Computed values

According to r2SCAN+rVV10, Sb1 Se6 Ti2 in C2/m has a calculated monolayer energy gap of 0.00 eV.

According to r2SCAN+rVV10, Ta1 Te2 in P-3m1 has a calculated monolayer energy gap of 0.00 eV.

According to r2SCAN+rVV10, LiHgAsCl6 in C2 has a calculated monolayer energy gap of 3.31 eV, a calculated minimum direct band gap of the monolayer of 3.32 eV and a calculated monolayer band gap with spin-orbit coupling of 3.32 eV.

According to DFT-HSE06, GdYBr6 in C2 has a calculated monolayer energy gap of 5.17 eV.

According to DFT-HSE06, Ac2 I2 Pb1 in R-3m has a calculated monolayer energy gap of 0.78 eV.

According to DFT-HSE06, Ca3 I8 Mg1 in R-3m has a calculated monolayer energy gap of 4.43 eV.

At the DFT-HSE06 level, Ag1 P3 Se6 in C2 shows a calculated monolayer energy gap of 2.05 eV.

At the r2SCAN+rVV10 level, CrTe2 in P-3m1 shows a calculated monolayer energy gap of 0.00 eV.